Computed values

We ran PET-OMat-S (machine-learned potential) on N1 Zr4 (Pm-3m, cubic) and found that its G_H is 57.16 GPa, its VRH-averaged elastic modulus E is 149.4 GPa, its elastic stiffness constant C11 is 189.8 GPa, its elastic stiffness constant C12 is 98.21 GPa, its elastic stiffness constant C44 is 66.26 GPa and its isotropic Poisson ratio (VRH) is 0.307. We ran r2SCAN on Ca1 S3 Sn1 (Cmcm, orthorhombic) and found that its G_H is 34.82 GPa, its VRH-averaged elastic modulus E is 88.85 GPa, its isotropic Poisson ratio (VRH) is 0.276, its longitudinal wave speed c_L in a polycrystal is 5.367 km/s and its polycrystalline transverse sound velocity is 2.987 km/s. We ran rVV10 on Hf1 Pt1 S6 Zr1 (Cm, monoclinic) (in the unit cell of HfZrPtSe₆) and found that its G_H is 12.06 GPa, its VRH-averaged elastic modulus E is 28.09 GPa and its isotropic Poisson ratio (VRH) is 0.164. When Bi4 Co3 Ir1 Ti4 (P-43m, cubic) is calculated with PET-OMat-S (machine-learned potential), the G_H is 54.26 GPa, the VRH-averaged elastic modulus E is 142.3 GPa, the elastic stiffness constant C11 is 216.0 GPa, the elastic stiffness constant C12 is 80.36 GPa, the elastic stiffness constant C44 is 46.72 GPa and the isotropic Poisson ratio (VRH) is 0.311. When Cd1 Cu2 Ge1 S3 Se1 (Cm, monoclinic) is calculated with PET-OMat-S (machine-learned potential), the G_H is 25.39 GPa, the VRH-averaged elastic modulus E is 67.38 GPa, the isotropic Poisson ratio (VRH) is 0.327, the longitudinal wave speed c_L in a polycrystal is 4.537 km/s, the polycrystalline transverse sound velocity is 2.302 km/s and the elastic Debye temperature θ_D is 278.0 K. We ran SevenNet-l3i5 (machine-learned potential) on ScHfNi4Al2 (P-6m2) and found that its G_H is 49.14 GPa, its VRH-averaged elastic modulus E is 132.9 GPa, its elastic stiffness constant C11 is 220.5 GPa, its elastic stiffness constant C12 is 124.6 GPa, its elastic stiffness constant C13 is 109.9 GPa and its elastic stiffness constant C33 is 218.5 GPa. When Mg4SiGe3N8 (P-4) is calculated with PET-OMAD-S (machine-learned potential), the G_H is 78.78 GPa, the VRH-averaged elastic modulus E is 202.4 GPa, the elastic stiffness constant C11 is 254.2 GPa, the elastic stiffness constant C12 is 95.57 GPa, the elastic stiffness constant C13 is 136.3 GPa and the elastic stiffness constant C33 is 174.5 GPa. When Au1 C12 F8 N5 O3 (C2, monoclinic) is calculated with rVV10, the G_H is 2.53 GPa, the VRH-averaged elastic modulus E is 6.75 GPa and the isotropic Poisson ratio (VRH) is 0.335. We ran PET-OMAD-S (machine-learned potential) on Al5 As5 Ga1 Sb1 (Pmm2, orthorhombic) and found that its G_H is 34.69 GPa, its VRH-averaged elastic modulus E is 87.85 GPa, its isotropic Poisson ratio (VRH) is 0.266, its Vickers hardness predicted by an empirical model is 5.238 GPa, its longitudinal wave speed c_L in a polycrystal is 5.168 km/s and its polycrystalline transverse sound velocity is 2.917 km/s. We ran SevenNet-0 (machine-learned potential) on zinc metagermanate (Amm2, orthorhombic) and found that its G_H is 34.77 GPa, its VRH-averaged elastic modulus E is 91.96 GPa, its isotropic Poisson ratio (VRH) is 0.322, its longitudinal wave speed c_L in a polycrystal is 5.631 km/s, its polycrystalline transverse sound velocity is 2.883 km/s and its elastic Debye temperature θ_D is 391.9 K. When Fe1 La3 Mg1 (Pm-3m, cubic) is calculated with MACE-MPA-0 (machine-learned potential), the G_H is 16.29 GPa, the VRH-averaged elastic modulus E is 43.50 GPa, the elastic stiffness constant C11 is 57.01 GPa, the elastic stiffness constant C12 is 37.31 GPa, the elastic stiffness constant C44 is 22.83 GPa and the isotropic Poisson ratio (VRH) is 0.335. We ran PET-MAD-S 1.6+D3(BJ) (machine-learned potential) on F1 Ir1 Se1 (P3m1, trigonal) and found that its G_H is 28.43 GPa, its VRH-averaged elastic modulus E is 72.78 GPa, its elastic stiffness constant C11 is 161.7 GPa, its elastic stiffness constant C12 is 66.29 GPa, its elastic stiffness constant C13 is 31.05 GPa and its elastic stiffness constant C33 is 42.57 GPa. We ran MACE-MPA-0 (machine-learned potential) on B1 Hf4 N4 Ti1 (I4/m, tetragonal) and found that its G_H is 161.1 GPa, its VRH-averaged elastic modulus E is 401.4 GPa, its elastic stiffness constant C11 is 486.6 GPa, its elastic stiffness constant C12 is 146.7 GPa, its elastic stiffness constant C13 is 139.3 GPa and its elastic stiffness constant C33 is 546.5 GPa. We ran SevenNet-0 (machine-learned potential) on Ba1 Pt3 Si1 (P4/nmm, tetragonal) and found that its G_H is 27.03 GPa, its VRH-averaged elastic modulus E is 74.44 GPa, its elastic stiffness constant C11 is 106.7 GPa, its elastic stiffness constant C12 is 83.21 GPa, its elastic stiffness constant C13 is 102.6 GPa and its elastic stiffness constant C33 is 178.2 GPa. When Al1 Cu2 Ti1 (P6₃/mmc, hexagonal) is calculated with EAM (force field), the G_H is 18.91 GPa, the VRH-averaged elastic modulus E is 52.48 GPa, the elastic stiffness constant C11 is 109.3 GPa, the elastic stiffness constant C12 is 85.72 GPa, the elastic stiffness constant C13 is 45.68 GPa and the elastic stiffness constant C33 is 129.2 GPa. When α-iron is calculated with SevenNet-l3i5 (machine-learned potential), the G_H is 56.67 GPa, the VRH-averaged elastic modulus E is 143.7 GPa, the elastic stiffness constant C11 is 134.7 GPa, the elastic stiffness constant C12 is 87.29 GPa, the elastic stiffness constant C44 is 100.2 GPa and the isotropic Poisson ratio (VRH) is 0.268. Measurements on Fe (Im-3m) find a shear modulus of 81 GPa (298 K), a Young's modulus of 210 GPa (99% Fe), a C11 of 231.4 GPa (bcc, single crystal, 298 K), a C12 of 146 GPa (single crystal, derived from measured Young's and shear moduli), a C44 of 117.83 GPa (single crystal, 300 K) and a Poisson's ratio of 0.286 (300 K).